DFT results

When tungsten-site antimony (Sb(W)) in CrWO4 (Cmmm) (1 in 4) is calculated with HSE06 hybrid DFT (remark: not the ground state; doubtful: the cells may differ in a second way, such as a distortion that only some of them made, so their differences needn't come from the stated change), the density of states within about 0.4 eV of the Fermi level is 0.004 states/eV per atom and the net spin moment of the cell is 13 μB.
We ran SOGGA on a neutral nitrogen interstitial (N(i)) in Co4NbTi (C2/m) (36-atom cell) and found that its density of states within about 0.4 eV of the Fermi level is 1.235 states/eV per atom.
We ran r2SCAN+SOC on Zn substituting for Au (site 2 of 5) in PtAu15 (P-6m2) (2.22% Zn) and found that its density of states within about 0.4 eV of the Fermi level is 0.316 states/eV per atom.
When Ir5V3 (Amm2) is calculated with r2SCAN meta-GGA, the density of states within about 0.4 eV of the Fermi level is 0.790 states/eV per atom.
We ran HSE06 hybrid DFT on a neutral vacant silver site (Va(Ag)) (14-fold site) in Ag3ZrSc4 (P4/mmm) (32-atom cell) and found that its density of states within about 0.4 eV of the Fermi level is 0.782 states/eV per atom.
We ran r2SCAN+rVV10+SOC on aluminum-site indium (In(Al)) in AlCo2Si2 (P-3m1) (1 in 9) and found that its density of states within about 0.4 eV of the Fermi level is 0.324 states/eV per atom.
When nickel-site vanadium in B20 nickel monosilicide (1 in 16) is calculated with MGGAC, the density of states within about 0.4 eV of the Fermi level is 0.278 states/eV per atom.
We ran revTPSS on Al6Rh3WNb2 (Cmmm) and found that its density of states within about 0.4 eV of the Fermi level is 0.450 states/eV per atom.
We ran r2SCAN meta-GGA on In3Ag2Au3 (P63/mcm) and found that its density of states within about 0.4 eV of the Fermi level is 0.268 states/eV per atom.
We ran GGA-PBEsol on titanium-site magnesium (Mg(Ti)) in Ti6ZrSb6 (P6/mmm) (1 in 12) and found that its density of states within about 0.4 eV of the Fermi level is 0.580 states/eV per atom.
We ran mBEEF on rhodium-site silver (Ag(Rh)) in Al3Cu2RhHf3 (P31m) (1 in 6) and found that its density of states within about 0.4 eV of the Fermi level is 0.581 states/eV per atom.
We ran r2SCAN meta-GGA on B substituting for C in Ti3ZnCN (P-3m1) (1 in 8) and found that its density of states within about 0.4 eV of the Fermi level is 0.443 states/eV per atom.
When chromium-site rhenium (Re(Cr)) in C11b AlCr2 (1 in 18) is calculated with GGA-PBEsol, the density of states within about 0.4 eV of the Fermi level is 0.755 states/eV per atom.
We ran r2SCAN meta-GGA on Cr4NbHf (F-43m) and found that its density of states within about 0.4 eV of the Fermi level is 0.668 states/eV per atom.
We ran HSE06 hybrid DFT on gallium-site manganese (Mn(Ga)) in GaTa2C MAX phase (1 in 8) and found that its density of states within about 0.4 eV of the Fermi level is 0.293 states/eV per atom, its spin polarisation near the Fermi level is -1.44 %, its net spin moment of the cell is 3.786 μB and its largest spin moment on one atom is 4.354 μB.
When a neutral indium interstitial (In(i)) in InY3La12 (P4/mmm) (32-atom cell) is calculated with GGA-PBEsol, the density of states within about 0.4 eV of the Fermi level is 1.330 states/eV per atom.
When WRuCo2 (P4/mmm) is calculated with r2SCAN meta-GGA, the density of states within about 0.4 eV of the Fermi level is 0.750 states/eV per atom.
We ran r2SCAN meta-GGA on Cu substituting for Zn (site 2 of 3) in Ba2Zn4AlSn3 (C222) (1 in 12) and found that its density of states within about 0.4 eV of the Fermi level is 0.301 states/eV per atom.
We ran HSE06 hybrid DFT on Y2CuO4 (Cmce) and found that its density of states within about 0.4 eV of the Fermi level is 0.104 states/eV per atom.
When Ti2Ru3Ga (P-3m1) is calculated with HSE06 hybrid DFT, the density of states within about 0.4 eV of the Fermi level is 0.404 states/eV per atom.
We ran N12 on AlPt2CaGe (P4/nmm) and found that its density of states within about 0.4 eV of the Fermi level is 0.529 states/eV per atom.
We ran WC on a neutral boron interstitial (B(i)) in Al3Co (Cmcm) (24-atom cell) and found that its density of states within about 0.4 eV of the Fermi level is 0.346 states/eV per atom.
We ran optPBE-vdW on sulfur-site phosphorus (P(S)) (site 1 of 4) in VMoNb2S8 (Imm2) (1 in 16) and found that its density of states within about 0.4 eV of the Fermi level is 0.664 states/eV per atom.
We ran DFT-LDA on niobium-site vanadium in NbTaC (P3m1) (11.1% V) and found that its density of states within about 0.4 eV of the Fermi level is 0.418 states/eV per atom.